Simulation summary

When a zirconium–oxygen divacancy (V_Zr–V_O) in monoclinic ZrO₂ (charge -1, spin 1/2, on the O site with 3 Zr at a mean 2.09 Å, about C1 symmetry, nucleus: Zr with 7 O at 2.06 to 2.26 Å, 2.22 Å from the atom with the most spin) is calculated with PBEsol on HSE06 geometries (remark: this charge is never the stable one), the quadrupole interaction constant eQV_zz/h for zirconium-91 is -25.6 MHz and the spin density integrated over the atom's Voronoi cell is -0.013 electrons.